Computed values

[a mean-field microkinetic model on optB88-vdW//rev-vdW-DF2 (worse than guessing on published processes)] CoSi2 film grown by thermal ALD from successive Co(CO)3(NO), SiCl4 and H2 exposures, in that order, on Si-terminated CoSi2(111), doses: 10 Pa for 2 s then 100 Pa for 10 s then 100 Pa for 10 s, with 5 s purges (remark: this model missed its lab check; the model has no sink for the precursor's carbon, so any that stays limits growth; no growth of CoSi2, with solid SiO2 favoured; that may be false, as this functional puts deposition too far uphill; not yet steady): net number of Co atoms deposited per unit area per cycle at 300 °C = 0.046 atoms/nm², net number of Si atoms deposited per unit area per cycle at 300 °C = 0.0063 atoms/nm², net number of Co atoms deposited per unit area per cycle at 400 °C = 0.11 atoms/nm², net number of Si atoms deposited per unit area per cycle at 400 °C = 0.053 atoms/nm²
[a mean-field microkinetic model on r2SCAN+rVV10//rev-vdW-DF2 (worse than guessing on published processes)] thermal atomic layer deposition of CoSi on Co/Si-terminated CoSi(100) using Co(Me-amd)2 followed by Si3H8, doses: 10 Pa for 2 s then 100 Pa for 10 s, with 5 s purges, Me-amd: N,N'-dimethylacetamidinate (remark: this model missed its lab check; growth from the precursor alone may be false; the precursor already loosens a ligand as it lands; the model has no sink for the precursor's carbon, so any that stays limits growth; the precursor may be bound too weakly, as this method favours another spin; the slab's lower magnetic state isn't used; no growth of CoSi, with solid Si3N4 favoured; that may be false, as this functional puts deposition too far uphill; not yet steady): net number of Co atoms deposited per unit area per cycle at 100 °C = 0.00 atoms/nm², net number of Si atoms deposited per unit area per cycle at 100 °C = 0.0067 atoms/nm²